| Crystal | Space group | System | Method | Remark | Result |
|---|---|---|---|---|---|
| Pt2Mo-type VNi2 | Immm, no. 71 | - | TM | - | density of states within about 0.2 eV of the Fermi level 0.840 states/eV per atom; mean Fermi velocity 3.529 10⁵ m/s; Drude plasma energy (mean over directions) 5.360 eV; resistivity times mean free path, ρλ (mean over directions) 6.801 10⁻¹⁶ Ω m² |
| Ca1 Ni1 Pd1 | Imma, no. 74 | - | HSEsol | - | density of states within about 0.2 eV of the Fermi level 0.347 states/eV per atom |
| Nb1 O6 Pb2 Sn1 | R3m, no. 160 | - | r2SCAN meta-GGA | - | density of states within about 0.2 eV of the Fermi level 0.275 states/eV per atom |
| Au3 Pt2 | R-3m, no. 166 | -1% (0001) biaxial strain | DFT-LDA | - | density of states within about 0.2 eV of the Fermi level 0.455 states/eV per atom |
| Ca1 Ir2 Ti2 | I4/mmm, no. 139 | - | optB88-vdW | - | density of states within about 0.2 eV of the Fermi level 0.833 states/eV per atom |
| Ca2 Ga1 O6 Pt1 | R-3, no. 148 | under an applied pressure of 16 GPa | r²SCAN-L | - | density of states within about 0.2 eV of the Fermi level 0.505 states/eV per atom |
| Au1 La1 Sb1 | P3m1, no. 156 | - | DFT (PBEsol) | - | density of states within about 0.2 eV of the Fermi level 0.581 states/eV per atom; mean Fermi velocity 4.079 10⁵ m/s; shear modulus (Hill average) 42.11 GPa; Young's modulus (Hill average) 107.0 GPa; elastic constant C11 167.1 GPa; elastic constant C12 68.30 GPa |
| PdCoO2 delafossite | - | -1.6% (10-10) biaxial strain | r²SCAN+SOC | - | density of states within about 0.2 eV of the Fermi level 0.113 states/eV per atom; energy relative to the unstrained cell 8.339 meV/atom; mean in-plane stress, positive in tension -8.483 GPa |
| B2 La2 N2 Ni1 Pt1 | P-4m2, no. 115 | - | MS0 | - | density of states within about 0.2 eV of the Fermi level 0.336 states/eV per atom |
| L21 TiCu2Al | - | uniaxial [110] strain of -3% | DFT-LDA | - | density of states within about 0.2 eV of the Fermi level 0.399 states/eV per atom; mean Fermi velocity 5.076 10⁵ m/s; energy relative to the unstrained cell 6.051 meV/atom; uniaxial stress, positive in tension -5.131 GPa |
| Ga2Sb | P63/mmc | -1.2% uniaxial strain along [0001] | HSE06 hybrid DFT | doubtful | density of states within about 0.2 eV of the Fermi level 0.295 states/eV per atom; energy relative to the unstrained cell 1.177 meV/atom |
| Cu3Cd | Pm-3m | on the lattice of Au3Cd | WC | - | density of states within about 0.2 eV of the Fermi level 0.360 states/eV per atom |
| Ca1 Sb2 Sn1 Zn1 | Cmc2_1, no. 36 | - | DFT (PBEsol) | - | density of states within about 0.2 eV of the Fermi level 0.200 states/eV per atom |
| Co1 Sc1 Zn1 | Imma, no. 74 | - | WC | - | density of states within about 0.2 eV of the Fermi level 0.693 states/eV per atom |
| As1 Te1 Y1 | P4/nmm, no. 129 | under an applied pressure of 1.5 GPa | r2SCAN meta-GGA | - | density of states within about 0.2 eV of the Fermi level 0.331 states/eV per atom |
| MgPdCuGa | F-43m | - | SCAN | - | density of states within about 0.2 eV of the Fermi level 0.283 states/eV per atom; mean Fermi velocity 11.39 10⁵ m/s |
| La1 S2 Sc1 | R3m, no. 160 | lattice fixed to that of LaYS2 | AM05 | - | density of states within about 0.2 eV of the Fermi level 0.369 states/eV per atom |
| Lu2NBi | P4/nmm | on the lattice of La2NBi | r2SCAN meta-GGA | - | density of states within about 0.2 eV of the Fermi level 0.068 states/eV per atom |
| Hf2InN | P63/mmc | - | rev-vdW-DF2 | - | density of states within about 0.2 eV of the Fermi level 0.360 states/eV per atom |
| TiPtAg | I4mm | - | r²SCAN+SOC | - | density of states within about 0.2 eV of the Fermi level 0.460 states/eV per atom |
| Ga3 Si1 Sr1 | I4mm, no. 107 | lattice fixed to that of SrAl3Si | PBEsol+D3(BJ) | doubtful | density of states within about 0.2 eV of the Fermi level 0.350 states/eV per atom |
| In3NPAs | P3m1 | at 1 GPa | rMS-RPBEl | - | density of states within about 0.2 eV of the Fermi level 0.111 states/eV per atom |
| Ni2 P2 Ta1 | P-3m1, no. 164 | - | r²SCAN+rVV10 | - | density of states within about 0.2 eV of the Fermi level 0.514 states/eV per atom; Drude plasma energy (mean over directions) 5.059 eV; Drude plasma energy (in the basal plane) 4.761 eV; Drude plasma energy (along c) 5.606 eV; resistivity times mean free path, ρλ (mean over directions) 10.11 10⁻¹⁶ Ω m²; resistivity times mean free path, ρλ (in the basal plane) 11.18 10⁻¹⁶ Ω m² |
| Ag1 Cu2 | Cmcm, no. 63 | - | r²SCAN+SOC | - | density of states within about 0.2 eV of the Fermi level 0.307 states/eV per atom |